| formula | space group | system | theory | ionization potential (IP) [eV] | expt. |
|---|---|---|---|---|---|
| KSbTe$_{2}$ | Fd$\bar{3}$m | (100) face | r²SCAN | 4.43 | - |
| Rb2BiNbO6 | Fm-3m | (210) surface | r²SCAN | 4.91 | - |
| NbTe$_{3}$Br | C2/c | (010) face | r2SCAN+rVV10 | 4.81 | - |
| ordered GaSe$_{0.5}$S$_{0.5}$ | P2/m | (001) face | r2SCAN+rVV10 | 6.00 | - |
| Rb$_{2}$SnBr$_{2}$F$_{2}$ | Pnma | (010) face | r2SCAN+rVV10 | 5.80 | - |
| ordered Cd$_{0.25}$Zn$_{0.75}$Se | P2$_{1}$ | (30$\bar{1}$) face | r2SCAN+rVV10 | 5.93 | - |
| Sr$_{3}$Mg$_{2}$CdZn$_{3}$Sb$_{6}$ | Pnma | (001) face | r²SCAN | 4.38 | - |
| Be2Si7S16 | I-42m | (100) surface | r²SCAN | 6.41 | - |
| Be3SiAs2Se2 | Pmc21 | (010) surface | r²SCAN | 5.39 | - |
| SrMgBiH | P4/nmm | (102) face | r²SCAN | 3.66 | - |
| Ga$_{4}$SiAs$_{4}$ | P31m | (10$\bar{1}$0) face | r²SCAN | 5.05 | - |
| In$_{2}$GaN$_{3}$ | Cmc2$_{1}$ | (010) face | r2SCAN+rVV10 | 5.45 | - |
| ottemannite Sn$_{2}$S$_{3}$ | Pnma | (001) face | r2SCAN+rVV10 | 5.46 | Sn2S3 (Pnma): ionisation energy 4.66 eV (single crystal, 300 K, XPS) |
| CsRbZrTe$_{3}$ | Pbcm | (100) face | r²SCAN | 3.38 | - |
| MgAlSiP$_{3}$ | C222 | (011) face | r²SCAN | 5.61 | - |
| Th$_{5}$SnO$_{12}$ | Pca2$_{1}$ | (120) face | r²SCAN | 6.12 | - |